Compound; Case; Theory; Remark; Result
a shorted capacitor of wurtzite Al0.75Sc0.25N (0001) between N-ended ZrN(111) electrodes; 8 cation planes thick, ordered alloy with zigzag chains of the rarer cation, rock-salt ZrN strained to fit the film, single domain; r²SCAN+rVV10; "this method missed its lab check; an electrode reconstructed; an interface reacted; includes any change in the interface's bonding"; "Φn(P away from electrode) − Φn(P toward electrode) 0.57 eV; ferroelectric modulation of the electron barrier height after scaling to a thick film (polarisation away from minus towards the electrode) 0.60 eV; effective screening length 0.023 Å"
short-circuited Pt(001)/PbTiO3(001)/Pt(001) capacitor with a tetragonal P4mm film; 17 cation planes thick, ending in TiO2, fcc Pt strained to fit the film, abrupt single-domain model, with Hf in place of all the outermost cations at its top interface, at the top electrode; LDA on r²SCAN+rVV10 geometries; "the same calculation in r2SCAN+rVV10 missed its lab check; a band edge may be pinned at the Fermi level; includes any change in the interface's bonding"; Φn(P away from electrode) − Φn(P toward electrode) -0.99 eV
a shorted capacitor of tetragonal (P4mm) PbTiO3 (001) between RuO2-ended SrRuO3(001) electrodes; 17 cation planes thick, ending in PbO, cubic perovskite SrRuO3 strained to fit the film, abrupt single-domain model, with Ba in place of all the outermost cations at its top interface, at the bottom electrode; PBEsol on r²SCAN+rVV10 geometries; "the same calculation in r2SCAN+rVV10 missed its lab check; carriers spilled into the film in r2SCAN+rVV10, so barriers and fields reflect a pinned band edge, not the interface; sensitive to spin; a band edge is near the Fermi level in r2SCAN+rVV10, so carriers may spill into the film; includes any change in the interface's bonding"; Φn(P away from electrode) − Φn(P toward electrode) 0.92 eV
a shorted capacitor of wurtzite GaN (0001) between Zr-ended ZrB2(0001) electrodes; 8 cation planes thick, AlB2-type ZrB2 strained to fit the film, abrupt single-domain model; PBEsol on r²SCAN+rVV10 geometries; "the same calculation in r2SCAN+rVV10 missed its lab check; carriers spilled into the film in r2SCAN+rVV10, so barriers and fields reflect a pinned band edge, not the interface; includes any change in the interface's bonding"; Φn(P away from electrode) − Φn(P toward electrode) -1.38 eV
Pt(111)/w-Al0.67Sc0.33N(0001)/Pt(111) capacitor in short circuit; 12 cation planes thick, ordered alloy with zigzag chains of the rarer cation, fcc Pt strained to fit the film, abrupt single-domain model; RPBE on r²SCAN+rVV10 geometries; "the same calculation in r2SCAN+rVV10 missed its lab check; includes any change in the interface's bonding"; Φn(P away from electrode) − Φn(P toward electrode) -0.31 eV
a shorted capacitor of tetragonal (P4mm) BaTiO3 (001) between Pt(001) electrodes; 9 cation planes thick, ending in BaO, fcc Pt strained to fit the film, abrupt single-domain model; PBEsol with a finer k-mesh on r²SCAN+rVV10 geometries; "the same calculation in r2SCAN+rVV10 missed its lab check; the film is so thin that its interfaces distort its middle; includes any change in the interface's bonding"; Φn(P away from electrode) − Φn(P toward electrode) -0.26 eV
a shorted capacitor of polar (Pca21) Hf0.5Zr0.5O2 (001) between W(110) electrodes; 8 cation planes thick, ordered alloy, bcc W strained to fit the film, abrupt single-domain model, polarization counted from cubic fluorite, with 1/6 O added for each outermost cation at its top interface, at the bottom electrode; PBEsol with a finer k-mesh on r²SCAN+rVV10 geometries; "the same calculation in r2SCAN+rVV10 missed its lab check; includes any change in the interface's bonding"; Φn(P away from electrode) − Φn(P toward electrode) -0.25 eV
short-circuited Rh(001)/KNbO3(001)/Rh(001) capacitor with a tetragonal P4mm film; 17 cation planes thick, ending in KO, fcc Rh strained to fit the film, abrupt single-domain model; RPBE on r²SCAN+rVV10 geometries; "the same calculation in r2SCAN+rVV10 missed its lab check; a band edge is near the Fermi level in r2SCAN+rVV10, so carriers may spill into the film; includes any change in the interface's bonding"; Φn(P away from electrode) − Φn(P toward electrode) 0.58 eV
wurtzite Al0.75Y0.25N(0001) film sandwiched between Ta-terminated TaN(111) electrodes under short-circuit conditions; 8 cation planes thick, ordered alloy with zigzag chains of the rarer cation, rock-salt TaN strained to fit the film, abrupt single-domain model; LDA on r²SCAN+rVV10 geometries; "the same calculation in r2SCAN+rVV10 missed its lab check; the electrode is strained by up to 7.8%; an electrode reconstructed; includes any change in the interface's bonding"; Φn(P away from electrode) − Φn(P toward electrode) -0.38 eV
Ta(110)/w-GaN(0001)/Ta(110) capacitor in short circuit; 8 cation planes thick, bcc Ta strained to fit the film, single domain; PBEsol with a finer k-mesh on r²SCAN+rVV10 geometries; "the same calculation in r2SCAN+rVV10 missed its lab check; an interface reacted; carriers spilled into the film in r2SCAN+rVV10, so barriers and fields reflect a pinned band edge, not the interface; includes any change in the interface's bonding"; Φn(P away from electrode) − Φn(P toward electrode) -1.25 eV
Al(111)/w-Al0.67Sc0.33N(0001)/Al(111) capacitor in short circuit; 10 cation planes thick, ordered alloy with zigzag chains of the rarer cation, fcc Al strained to fit the film, abrupt single-domain model; LDA on r²SCAN+rVV10 geometries; "the same calculation in r2SCAN+rVV10 missed its lab check; an electrode reconstructed; includes any change in the interface's bonding"; Φn(P away from electrode) − Φn(P toward electrode) -0.12 eV
Mo(110)/w-AlN(0001)/Mo(110) capacitor in short circuit; 8 cation planes thick, bcc Mo strained to fit the film, abrupt single-domain model; LDA on r²SCAN+rVV10 geometries; "the same calculation in r2SCAN+rVV10 missed its lab check; includes any change in the interface's bonding"; Φn(P away from electrode) − Φn(P toward electrode) -0.58 eV
shorted NbN/Hf0.5Zr0.5O2/NbN ferroelectric capacitor (Pca21 film, all layers (001)-oriented); 8 cation planes thick, ordered alloy, rock-salt NbN strained to fit the film, abrupt single-domain model, polarization counted from cubic fluorite; PBEsol with a finer k-mesh on r²SCAN+rVV10 geometries; "the same calculation in r2SCAN+rVV10 missed its lab check; the electrode is strained by up to 6.6%; includes any change in the interface's bonding"; Φn(P away from electrode) − Φn(P toward electrode) 0.73 eV
slab of Pca2_1 Hf0.5Zr0.5O2(111) in contact on both sides with the V face of short-circuited VN(111) electrodes; 6 cation planes thick, ordered alloy, rock-salt VN strained to fit the film, abrupt single-domain model, polarization counted from cubic fluorite; r²SCAN+rVV10; "this method missed its lab check; the electrode is strained by up to 6.9%; an electrode reconstructed; includes any change in the interface's bonding"; "Φn(P away from electrode) − Φn(P toward electrode) 0.10 eV; ferroelectric modulation of the electron barrier height after scaling to a thick film (polarisation away from minus towards the electrode) 0.10 eV; effective screening length 0.014 Å"
short-circuited Ru(0001)/Hf0.5Zr0.5O2(111)/Ru(0001) capacitor with a polar Pca2_1 film; 6 cation planes thick, ordered alloy, hcp Ru strained to fit the film, abrupt single-domain model, polarization counted from cubic fluorite, with Ta in place of all the outermost cations and 1/2 O added for each outermost cation at its top interface, at the top electrode; TASK on r²SCAN+rVV10 geometries; "the same calculation in r2SCAN+rVV10 missed its lab check; includes any change in the interface's bonding"; Φn(P away from electrode) − Φn(P toward electrode) -0.03 eV
a shorted capacitor of tetragonal (P4mm) BaTiO3 (001) between Co-ended CoAl(001) electrodes; 16 cation planes thick, ending in TiO2 below and BaO above, CsCl-type CoAl strained to fit the film, abrupt single-domain model, at the top electrode; RPBE on r²SCAN+rVV10 geometries; "the same calculation in r2SCAN+rVV10 missed its lab check; carriers spilled into the film in r2SCAN+rVV10, so barriers and fields reflect a pinned band edge, not the interface; sensitive to spin; includes any change in the interface's bonding"; Φn(P away from electrode) − Φn(P toward electrode) 0.62 eV
short-circuited Pd(001)/KNbO3(001)/Pd(001) capacitor with a tetragonal P4mm film; 17 cation planes thick, ending in KO, fcc Pd strained to fit the film, abrupt single-domain model; PBEsol with a finer k-mesh on r²SCAN+rVV10 geometries; "the same calculation in r2SCAN+rVV10 missed its lab check; includes any change in the interface's bonding"; Φn(P away from electrode) − Φn(P toward electrode) 0.71 eV
a shorted capacitor of tetragonal (P4mm) BaTiO3 (001) between Ru-ended RuAl(001) electrodes; 17 cation planes thick, ending in BaO, CsCl-type RuAl strained to fit the film, abrupt single-domain model; PBEsol on r²SCAN+rVV10 geometries; "the same calculation in r2SCAN+rVV10 missed its lab check; the electrode is strained by up to 5.9%; carriers spilled into the film in r2SCAN+rVV10, so barriers and fields reflect a pinned band edge, not the interface; includes any change in the interface's bonding"; Φn(P away from electrode) − Φn(P toward electrode) 0.18 eV
a shorted capacitor of polar (Pca21) ZrO2 (111) between Ni(111) electrodes; 6 cation planes thick, fcc Ni strained to fit the film, abrupt single-domain model, polarization counted from cubic fluorite; PBEsol with a finer k-mesh on r²SCAN+rVV10 geometries; "the same calculation in r2SCAN+rVV10 missed its lab check; includes any change in the interface's bonding"; Φn(P away from electrode) − Φn(P toward electrode) -0.05 eV
ferroelectric Pca2_1 HfO2(001) film sandwiched between Mo-terminated MoN(0001) electrodes under short-circuit conditions; 8 cation planes thick, NiAs-type MoN strained to fit the film, abrupt single-domain model, polarization counted from cubic fluorite; PBEsol with a finer k-mesh on r²SCAN+rVV10 geometries; "the same calculation in r2SCAN+rVV10 missed its lab check; the electrode is strained by up to 5.7%; includes any change in the interface's bonding"; Φn(P away from electrode) − Φn(P toward electrode) -0.42 eV
short-circuited Mo(110)/Hf0.5Zr0.5O2(001)/Mo(110) capacitor with a polar Pca2_1 film; 8 cation planes thick, ordered alloy, bcc Mo strained to fit the film, abrupt single-domain model, polarization counted from cubic fluorite, with 1/2 O removed and 1/2 F added for each outermost cation at its top interface, at the top electrode; r²SCAN+rVV10; "this method missed its lab check; includes any change in the interface's bonding"; "Φn(P away from electrode) − Φn(P toward electrode) 0.03 eV; ferroelectric modulation of the electron barrier height after scaling to a thick film (polarisation away from minus towards the electrode) 0.03 eV; effective screening length 0.003 Å"
short-circuited TiN(001)/KNbO3(001)/TiN(001) heterostructure with KNbO3 in the tetragonal P4mm phase; 17 cation planes thick, ending in NbO2, rock-salt TiN strained to fit the film, abrupt single-domain model; RPBE on r²SCAN+rVV10 geometries; "the same calculation in r2SCAN+rVV10 missed its lab check; the electrode is strained by up to 6.0%; sensitive to the k-mesh; carriers spilled into the film in r2SCAN+rVV10, so barriers and fields reflect a pinned band edge, not the interface; includes any change in the interface's bonding"; Φn(P away from electrode) − Φn(P toward electrode) 0.03 eV
short-circuited SrRuO3/BaTiO3/SrRuO3 (001) capacitor with a tetragonal P4mm film and RuO2-terminated electrodes; 17 cation planes thick, ending in BaO, cubic perovskite SrRuO3 strained to fit the film, abrupt single-domain model, with Ca in place of all the outermost cations at its top interface, at the bottom electrode; RPBE on r²SCAN+rVV10 geometries; "the same calculation in r2SCAN+rVV10 missed its lab check; sensitive to spin; a band edge may be pinned at the Fermi level; a band edge is near the Fermi level in r2SCAN+rVV10, so carriers may spill into the film; includes any change in the interface's bonding"; Φn(P away from electrode) − Φn(P toward electrode) 0.75 eV
short-circuited Ni(110)/Hf0.5Zr0.5O2(001)/Ni(110) capacitor with a polar Pca2_1 film; 8 cation planes thick, ordered alloy, fcc Ni strained to fit the film, abrupt single-domain model, polarization counted from cubic fluorite; r²SCAN+rVV10; "this method missed its lab check; includes any change in the interface's bonding"; "Φn(P away from electrode) − Φn(P toward electrode) -0.58 eV; ferroelectric modulation of the electron barrier height after scaling to a thick film (polarisation away from minus towards the electrode) -0.49 eV; effective screening length -0.040 Å"
Hf(0001)/w-Al0.67Sc0.33N(0001)/Hf(0001) junction in short circuit; 8 cation planes thick, ordered alloy with zigzag chains of the rarer cation, hcp Hf strained to fit the film, single domain; PBEsol on r²SCAN+rVV10 geometries; "the same calculation in r2SCAN+rVV10 missed its lab check; an interface reacted; a band edge is near the Fermi level in r2SCAN+rVV10, so carriers may spill into the film; includes any change in the interface's bonding"; Φn(P away from electrode) − Φn(P toward electrode) -0.67 eV
short-circuited V(110)/Hf0.5Zr0.5O2(001)/V(110) capacitor with a polar Pca2_1 film; 8 cation planes thick, ordered alloy, bcc V strained to fit the film, abrupt single-domain model, polarization counted from cubic fluorite; RPBE on r²SCAN+rVV10 geometries; "the same calculation in r2SCAN+rVV10 missed its lab check; includes any change in the interface's bonding"; Φn(P away from electrode) − Φn(P toward electrode) 0.44 eV
wurtzite Al0.67Sc0.33N(0001) film sandwiched between Nb-terminated NbN(111) electrodes under short-circuit conditions; 8 cation planes thick, ordered alloy with zigzag chains of the rarer cation, rock-salt NbN strained to fit the film, abrupt single-domain model; PBEsol on r²SCAN+rVV10 geometries; "the same calculation in r2SCAN+rVV10 missed its lab check; the electrode is strained by up to 5.0%; a band edge may be pinned at the Fermi level; includes any change in the interface's bonding"; Φn(P away from electrode) − Φn(P toward electrode) 0.59 eV
short-circuited TiC(001)/BaTiO3(001)/TiC(001) heterostructure with BaTiO3 in the tetragonal P4mm phase; 16 cation planes thick, ending in TiO2 below and BaO above, rock-salt TiC strained to fit the film, abrupt single-domain model, at the bottom electrode; TASK on r²SCAN+rVV10 geometries; "the same calculation in r2SCAN+rVV10 missed its lab check; the electrode is strained by up to 8.2%; sensitive to the k-mesh; carriers spilled into the film in r2SCAN+rVV10, so barriers and fields reflect a pinned band edge, not the interface; includes any change in the interface's bonding"; Φn(P away from electrode) − Φn(P toward electrode) 0.97 eV
a shorted capacitor of wurtzite Al0.67Sc0.33N (0001) between Cu(111) electrodes; 8 cation planes thick, ordered alloy with zigzag chains of the rarer cation, fcc Cu strained to fit the film, abrupt single-domain model; PBEsol with a finer k-mesh on r²SCAN+rVV10 geometries; "the same calculation in r2SCAN+rVV10 missed its lab check; includes any change in the interface's bonding"; Φn(P away from electrode) − Φn(P toward electrode) 0.24 eV
IrAl(001)/PbTiO3(001)/IrAl(001) capacitor (P4mm film, Ir-terminated electrodes) under short-circuit boundary conditions; 16 cation planes thick, ending in TiO2 below and PbO above, CsCl-type IrAl strained to fit the film, abrupt single-domain model, at the bottom electrode; spin-polarized r²SCAN+rVV10 on geometries relaxed without spin; "the same calculation in r2SCAN+rVV10 missed its lab check; the electrode is strained by up to 8.3%; carriers spilled into the film in r2SCAN+rVV10, so barriers and fields reflect a pinned band edge, not the interface; includes any change in the interface's bonding"; Φn(P away from electrode) − Φn(P toward electrode) 1.03 eV
shorted MFM stack of RhAl(110)/o-ZrO2(001) (Pca21)/RhAl(110); 8 cation planes thick, CsCl-type RhAl strained to fit the film, abrupt single-domain model, polarization counted from cubic fluorite; LDA on r²SCAN+rVV10 geometries; "the same calculation in r2SCAN+rVV10 missed its lab check; includes any change in the interface's bonding"; Φn(P away from electrode) − Φn(P toward electrode) -0.20 eV
short-circuited SrMoO3/BaTiO3/SrMoO3 (001) capacitor with a tetragonal P4mm film and MoO2-terminated electrodes; 17 cation planes thick, ending in BaO, cubic perovskite SrMoO3 strained to fit the film, abrupt single-domain model; spin-polarized r²SCAN+rVV10 on geometries relaxed without spin; "the same calculation in r2SCAN+rVV10 missed its lab check; carriers spilled into the film in r2SCAN+rVV10, so barriers and fields reflect a pinned band edge, not the interface; includes any change in the interface's bonding"; Φn(P away from electrode) − Φn(P toward electrode) 0.43 eV